the reaction chd* → cyclo[CH2CHCHCHCHCH]* + H* on Ru(0001) precovered with 4.9 C2H5 per nm², 1.02 nm² cell, chd: 1,3-cyclohexadiene; harmonic transition-state theory on r2SCAN+rVV10//rev-vdW-DF2 (remark: the same calculation in rev-vdW-DF2 missed its lab check on clean surfaces' barriers; the layer has a lower arrangement that the search missed; the layer rearranges into a higher form than its reference, and a lower one may exist; the search may have missed a lower arrangement of the layer; any barrier to entering the layer is left out; may be too fast, as any rise to the separated fragments isn't counted); log10(s$_r$) at 300 °C, with s$_r$ the reactive sticking coefficient without blocking by the layer 0.0
decomposition of surface-bound MoCl$_4$ to surface-bound MoCl$_3$ and Cl on Mo(110) with 10.7 coadsorbed CO per nm², slab cell with a surface area of 1.12 nm²; harmonic transition-state theory on optB88-vdW//rev-vdW-DF2 (remark: the same calculation in rev-vdW-DF2 missed its lab check on clean surfaces' barriers; the saddle has no imaginary mode on a rigid slab; may be too fast, as any rise to the separated fragments isn't counted); log10(s$_r$) at 300 °C, with s$_r$ the reactive sticking coefficient without blocking by the layer -3.8